Calculated properties

Formula  Space group  Method  Result
BaSr4U3O14  Cmce  r²SCAN  O 2p orbital occupancy per atom 4.8; occupied O 2p band centre relative to the VBM -1.83 eV
monoclinic BiSe2  C2/m  r2SCAN+rVV10  Bi 6s orbital occupancy per atom 1.9; occupied Bi 6s band centre relative to the VBM -10.29 eV; Bi 6p orbital occupancy per atom 2.3; Se 4p orbital occupancy per atom 4.4; occupied Se 4p band centre relative to the VBM -2.34 eV
C12H8Cl2N2Pb  C2/c  r2SCAN+rVV10  N 2p orbital occupancy per atom 3.5; occupied N 2p band centre relative to the VBM -4.48 eV; H 1s orbital occupancy per atom 0.7; occupied H 1s band centre relative to the VBM -5.89 eV; Pb 6s orbital occupancy per atom 1.9; occupied Pb 6s band centre relative to the VBM -5.53 eV
orthorhombic MgZn2O3  Imm2  r²SCAN  Zn 3d orbital occupancy per atom 9.9; occupied Zn 3d band centre relative to the VBM -4.37 eV; O 2p orbital occupancy per atom 5.4; occupied O 2p band centre relative to the VBM -2.56 eV
orthorhombic La4NiGa3  Pmm2  r²SCAN  Ga 4s orbital occupancy per atom 1.1; band center ε_4s − EF of occupied Ga states -5.99 eV; Ga 4p orbital occupancy per atom 2.2; band center ε_4p − EF of occupied Ga states -1.54 eV
monoclinic C2H5N4O3PZn  C2/c  r2SCAN+rVV10  Zn 3d orbital occupancy per atom 9.9; occupied Zn 3d band centre relative to the VBM -4.25 eV; C 2p orbital occupancy per atom 2.0; occupied C 2p band centre relative to the VBM -5.60 eV; P 3p orbital occupancy per atom 1.4; occupied P 3p band centre relative to the VBM -5.49 eV
monoclinic TaNi4Ga  C2/m  r²SCAN  Ta 5d orbital occupancy per atom 4.2; band center ε_5d − EF of occupied Ta states -3.17 eV; Ni 3d orbital occupancy per atom 8.8; band center ε_3d − EF of occupied Ni states -2.03 eV; Ga 4s orbital occupancy per atom 1.2; band center ε_4s − EF of occupied Ga states -7.88 eV
monoclinic Sr(XeF2)3(PF6)2  C2/m  r2SCAN+rVV10  P 3p orbital occupancy per atom 0.8; occupied P 3p band centre relative to the VBM -5.61 eV; Xe 5p orbital occupancy per atom 4.6; occupied Xe 5p band centre relative to the VBM -1.87 eV; F 2p orbital occupancy per atom 5.5; occupied F 2p band centre relative to the VBM -2.51 eV